the rutile phase of TiO2 ((111) film strained 25% of the way to the lattice of RhO2, space group Imma) was studied in DFT-PBEsol (remark: not checked against measurements; its symmetry isn't settled), where its lowest zone-center optical phonon (24-atom cell, no LO-TO splitting) equals 15 cm-1 and its highest zone-center optical phonon (24-atom cell, no LO-TO splitting) equals 801 cm-1. Within DFT-PBEsol, the perovskite polymorph of SrTiO3 ((110) film at -3% biaxial strain, space group Imm2) (remark: not checked against measurements) is found to have a lowest zone-center optical phonon (20-atom cell, no LO-TO splitting) of 72 cm-1 and a highest zone-center optical phonon (20-atom cell, no LO-TO splitting) of 856 cm-1.